Computed values

Task: estimate the PBEsol+D3 result for a free-standing 2D crystal of Sb<sub>2</sub>S<sub>3</sub> (-0.5% in-plane biaxial strain).
Answer: lowest zone-center optical phonon frequency (negative if imaginary) 59.33 1/cm

Q: What does MACE-MPA-0+D3(BJ) (machine-learned potential) give for monoclinic GeZr<sub>2</sub>O<sub>6</sub> (C2)?
A: The lowest zone-center optical phonon frequency (negative if imaginary) is 100.2 1/cm.

Task: estimate the PET-MAD-S 1.6 (machine-learned potential) result for orthorhombic Mg<sub>2</sub>SSe (Pmn2<sub>1</sub>).
Answer: lowest zone-center optical phonon frequency (negative if imaginary) 69.04 1/cm

Q: What does DFT-PBEsol give for rhombohedral GaZnPS (R3m) ((0001) biaxial strain, ε = -1.5%)?
A: The lowest zone-center optical phonon frequency (negative if imaginary) is 69.00 1/cm, the ε<sub>∞</sub> (isotropic average) is 8.109 and the orientationally averaged refractive index in the long-wavelength limit is 2.848.

Task: estimate the Tersoff (force field) result for wurtzite SiGe (P6<sub>3</sub>mc) (+2.4% strain along [11-20], no Poisson relaxation).
Answer: lowest zone-center optical phonon frequency (negative if imaginary) 123.2 1/cm

Q: What does PET-OMat-S+D3(BJ) (machine-learned potential) give for Cd3ZnS3Se (R3m) (+2.4% biaxial strain in the (10-10) plane)?
A: The lowest zone-center optical phonon frequency (negative if imaginary) is 47.98 1/cm.

Task: estimate the DFT-PBE result for LaCu2 (P6/mmm).
Answer: lowest zone-center optical phonon frequency (negative if imaginary) 123.7 1/cm

Task: estimate the DFT-PBEsol result for cubic LiFe<sub>3</sub> (Pm-3m).
Answer: lowest zone-center optical phonon frequency (negative if imaginary) 240.2 1/cm

Q: What does DFT-PBE give for trigonal In<sub>2</sub>CS (P3m1)?
A: The lowest zone-center optical phonon frequency (negative if imaginary) is 66.25 1/cm.

Task: estimate the SevenNet-l3i5 (machine-learned potential) result for hexagonal Pb<sub>2</sub>Ru<sub>3</sub>La (P6/mmm).
Answer: lowest zone-center optical phonon frequency (negative if imaginary) -113.2 1/cm

Q: What does MACE-MPA-0 (machine-learned potential) give for cubic Nb<sub>2</sub>Hg<sub>2</sub>O<sub>7</sub> (Fd-3m) (ε<sub>biax</sub> = +1% in the (001) plane, all other strains zero)?
A: The lowest zone-center optical phonon frequency (negative if imaginary) is -153.5 1/cm.

Task: estimate the PET-OMAD-S+D3(BJ) (machine-learned potential) result for rhombohedral In<sub>2</sub>SeS (R3m).
Answer: lowest zone-center optical phonon frequency (negative if imaginary) 53.65 1/cm